DFT results

| compound | system | theory | remark | Zn 2p core-level shift (CLS) from the mean Zn binding energy in the pristine film [eV] |
|---|---|---|---|---|
| amorphous InGaZnO4 | Zn atom (with a share of the trapped electrons; neighbours O at 2.07, 2.09 and 2.11 Å; nearest metal Zn at 2.79 Å; 1.62 Å from the defect) at an O vacancy (charge 0; the missing O was bonded to 1 In and 3 Zn; nearest metals Zn at 1.6 Å, In at 1.7 Å, Zn at 1.8 Å, Zn at 2.8 Å and Zn at 3.3 Å) | LAK ΔSCF on r2SCAN geometries | not checked against measurements; a learned potential made the glass; includes a lasting rearrangement of the glass | 0.28 |